Calculated properties

r²SCAN+U and HSE06 gives Sr3Fe3SbSi2O14 (P321) a high-frequency dielectric constant of 3.33, an index of refraction of 1.82, a linear birefringence of 0.043, an electronic zero-frequency reflectivity R(0) of 0.085, an electronic polarizability of 32.4 Å³ per formula unit and a highest infrared-active longitudinal optical mode frequency of 1016 1/cm. HSE06 predicts that Ce(CO3)F (P-62c) has a high-frequency dielectric constant of 3.09, an index of refraction of 1.76, a linear birefringence of 0.100, an electronic zero-frequency reflectivity R(0) of 0.076 and an electronic polarizability of 7.01 Å³ per formula unit. When Ce(CO3)F (P-62c) is measured, the refractive index is 1.717 (bastnaesite). r2SCAN gives orthorhombic SrErCuS₃ (Cmcm, No. 63) a high-frequency dielectric constant of 6.00, a vibrational part of the static dielectric constant of 8.48, an index of refraction of 2.45, a linear birefringence of 0.174, an electronic zero-frequency reflectivity R(0) of 0.176 and an electronic polarizability of 19.2 Å³ per formula unit. HSE06 predicts that Sc4N2Se3 (C2/m) has a high-frequency dielectric constant of 7.01, an index of refraction of 2.65, a linear birefringence of 0.117, an electronic zero-frequency reflectivity R(0) of 0.204 and an electronic polarizability of 27.3 Å³ per formula unit. HSE06 predicts that Fe2HfF8 (I-42m) has a high-frequency dielectric constant of 2.48, an index of refraction of 1.57, a linear birefringence of 0.008, an electronic zero-frequency reflectivity R(0) of 0.050 and an electronic polarizability of 10.2 Å³ per formula unit. HSE06 gives monoclinic Be₃(PO₄)₂·2H₂O (C2/c, No. 15) a high-frequency dielectric constant of 2.39, an index of refraction of 1.55, a linear birefringence of 0.014, an electronic zero-frequency reflectivity R(0) of 0.046 and an electronic polarizability of 13.1 Å³ per formula unit. r2SCAN gives monoclinic Ba₂ZnV₂O₈ (P2₁/c, No. 14) a high-frequency dielectric constant of 3.57, a vibrational part of the static dielectric constant of 7.31, an index of refraction of 1.89, a linear birefringence of 0.030, an electronic zero-frequency reflectivity R(0) of 0.095 and an electronic polarizability of 21.8 Å³ per formula unit. r²SCAN and r²SCAN+rVV10 predicts that monoclinic CH₃O₃PSn (tin(II) methylphosphonate) (P2₁/c, No. 14) has a high-frequency dielectric constant of 3.04, a vibrational part of the static dielectric constant of 3.06, an index of refraction of 1.74, a linear birefringence of 0.064, an electronic zero-frequency reflectivity R(0) of 0.073 and an electronic polarizability of 10.7 Å³ per formula unit. PBEsol+U gives Ba2CaReO6 (P-1) a high-frequency dielectric constant of 11.4, a vibrational part of the static dielectric constant of 18.0, an index of refraction of 3.38, a linear birefringence of 0.613, an electronic zero-frequency reflectivity R(0) of 0.295 and an electronic polarizability of 26.7 Å³ per formula unit. r2SCAN gives double perovskite Ba₂ScTaO₆ a high-frequency dielectric constant of 4.55, a vibrational part of the static dielectric constant of 33.9, an index of refraction of 2.13, a linear birefringence of 0.000, an electronic zero-frequency reflectivity R(0) of 0.131 and an electronic polarizability of 18.1 Å³ per formula unit. r2SCAN predicts that monoclinic LaY₃O₆ (C2, No. 5) has a high-frequency dielectric constant of 3.83, a vibrational part of the static dielectric constant of 10.2, an index of refraction of 1.96, a linear birefringence of 0.005, an electronic zero-frequency reflectivity R(0) of 0.105 and an electronic polarizability of 18.3 Å³ per formula unit. HSE06 predicts that KLiSO4 (P63) has a high-frequency dielectric constant of 2.15, an index of refraction of 1.47, a linear birefringence of 0.001, an electronic zero-frequency reflectivity R(0) of 0.036 and an electronic polarizability of 6.51 Å³ per formula unit. When it is measured, the refractive index is 1.4717 (hexagonal, at 589 nm, along c) and the size of the birefringence is 0.0006 (II, at 546.1 nm). r²SCAN+U and HSE06 gives monoclinic Ca₅FeO₆ (C2/m, No. 12) a high-frequency dielectric constant of 3.55, a vibrational part of the static dielectric constant of 12.6, an index of refraction of 1.88, a linear birefringence of 0.006, an electronic zero-frequency reflectivity R(0) of 0.094 and an electronic polarizability of 17.3 Å³ per formula unit. HSE06 predicts that monoclinic MnW(PO₄)₂ (P2₁/m, No. 11) has a high-frequency dielectric constant of 3.21, an index of refraction of 1.79, a linear birefringence of 0.057, an electronic zero-frequency reflectivity R(0) of 0.081 and an electronic polarizability of 14.9 Å³ per formula unit. r2SCAN predicts that Al17O21N3 (P1) has a high-frequency dielectric constant of 3.18, a vibrational part of the static dielectric constant of 5.99, an index of refraction of 1.78, a linear birefringence of 0.014, an electronic zero-frequency reflectivity R(0) of 0.079 and an electronic polarizability of 37.7 Å³ per formula unit. HSE06 predicts that monoclinic Ta₃O₆N (Cm, No. 8) has a high-frequency dielectric constant of 4.79, an index of refraction of 2.19, a linear birefringence of 0.013, an electronic zero-frequency reflectivity R(0) of 0.139 and an electronic polarizability of 18.3 Å³ per formula unit.